Computed values

1. monoclinic ZrO2 in P21/c, vanadium (V, which isn't a vacancy) on Zr's site, in its lowest form at each charge: HSE06 hybrid DFT (remark: the supercell may bias an open shell's anisotropy; not checked against measurements) strain derivative of the defect formation energy, dE_f/dε, for biaxial tension in the (001) plane, q = -1, EF at the VBM 24 meV/%, slope of defect formation energy vs. tensile strain, uniaxial stress along [100], charge -1, Fermi level at the valence band edge -21 meV/%
2. hafnon (HfSiO4), P–Ti defect pair (P_{Si}–Ti_{Hf}), most stable geometry for each charge state: r2SCAN meta-GGA (remark: the supercell may bias an open shell's anisotropy; not checked against measurements) formation energy sensitivity to equibiaxial tensile strain in the (001) plane for the defect with charge 0, ∂E_form/∂ε 20 meV/%, strain sensitivity of the defect formation energy under [100] uniaxial tensile stress, signed minimum over orientations (q = 0) 8 meV/%, dE_f/dε for uniaxial stress ∥ [100] (ε > 0 in tension, q = 0, max. over orientations) 11 meV/%
3. tetragonal rutile SnO2, Pd replacing Sn (Pd_{Sn}), most stable geometry for each charge state: HSE06 hybrid DFT (remark: the supercell may bias an open shell's anisotropy; not checked against measurements) strain derivative of the defect formation energy, dE_f/dε, for biaxial tension in the (001) plane, q = -1, EF at the VBM 27 meV/%, slope of defect formation energy vs. tensile strain, uniaxial stress along [100], charge -1, Fermi level at the valence band edge 6 meV/%